Simulation summary

compound  symmetry  theory  calculated onset above band gap [eV]  onset of direct absorption at 10 per μm [eV]  direct absorption at 589 nm [per μm]  efficiency of an ideal solar cell 0.5 μm thick by direct absorption [%]
NaLi2VBr6  R3  r²SCAN+U+rVV10 shifted to the HSE06 gap  0.09  4.30  0.00  9.3